Calculated properties

1. Si2As3PO14 (P1), +1% equibiaxial strain in (001): DFT-PBEsol electron band mass 0.49 m_e
2. Cd3Zn2S3Se2 (R3m), -4.5% uniaxial deformation along [1-100], cell otherwise fixed: DFT (LDA) electron band mass 0.11 m_e
3. NaLaTi2O6 (P4/mmm): DFT-PBEsol (remark: doubtful) electron band mass 0.60 m_e
4. Mg4GeSiO8 (C2/m), same cell size and shape as Mg4SnSiO8: DFT-PBE electron band mass 0.33 m_e
5. ZrGeO4 (Pmn21), on the lattice of TiGeO4: DFT-PBEsol electron band mass 0.62 m_e
6. AgCd2AlTe4 (Amm2): DFT (r2SCAN) electron band mass 0.11 m_e
7. Pb2HfTiO6 (P4mm), biaxially strained by +1.6% in the (001) plane, cell otherwise fixed: DFT-PBE (remark: doubtful) electron band mass 0.91 m_e
8. Li2GaAlO4 (C2/m), +1% equibiaxial strain in (001): PBE+D3 electron band mass 0.46 m_e
9. GeSO3 (P21/m): DFT (LDA) (remark: doubtful: it relaxed to a cell whose proportions differ from the given one's by over 8%) electron band mass 1.02 m_e
10. Sn2SSe (Pmn2_1): vdW-DF-C09 electron band mass 0.17 m_e
11. InPO4 (P3_121): DFT (r2SCAN) electron band mass 0.49 m_e
12. SiCO4 (C222_1), under 15 GPa: DFT (LDA) electron band mass 1.24 m_e
13. SrH4O3 (Pmc21): optB88-vdW electron band mass 0.48 m_e
14. K4NaAgCl6 (Cmmm): DFT-PBE electron band mass 0.52 m_e
15. C3Si2 (R3m), +1% equibiaxial strain in (0001): GFN1-xTB (tight binding) electron band mass 0.62 m_e
16. VTaO4 (Cmc2_1): DFT-PBEsol (remark: doubtful: the gap is so narrow that the bands may be inverted) electron band mass 1.17 m_e
17. HfNF (F-43m): DFT (LDA) electron band mass 1.03 m_e
18. Zr3Si3N8 (R3), -1.5% biaxial strain in the (0001) plane: DFT-PBEsol electron band mass 1.16 m_e
19. PbSrZr2O6 (P4/mmm), same cell size and shape as BaSrZr2O6: DFT-PBEsol (remark: doubtful) electron band mass 0.83 m_e
20. Cu2GaAlO4 (P-3m1): DFT-PBE electron band mass 0.48 m_e
21. Hf2N2Se (P-3m1): TPSS electron band mass 0.42 m_e
22. alpha-PbO2-type GeO2 (Pbcn): DFT-PBE electron band mass 0.19 m_e
23. WS2 (P6_3/mmc): MS2 electron band mass 0.51 m_e
24. La3AgSiS7 (P6_3), -1% equibiaxial strain in (0001): DFT-PBE (remark: doubtful) electron band mass 1.04 m_e